Computed values

formula; case; functional; remark; Ir 4f7/2 binding energy (referenced to the Fermi level, calibrated to one measured line) [eV]; Ir 4f7/2 CLS relative to the substrate component [eV]
p(2×2)-O/Ir(111) (0.25 ML, fcc hollow); "surface Ir atom (bonded to 9 Ir, and to Al of the adsorbate; 1.3 Å below the adsorbate-free surface's top heavy atom) beside reacted AlEt3 (split into C4H10Al (on Ir and O) and C2H5 (on O)), coverage 0.98 per nm²"; PBEsol ΔSCF on r2SCAN+rVV10 geometries; "its lab check passed, but had no case like this; other products may be lower"; 60.42; -0.39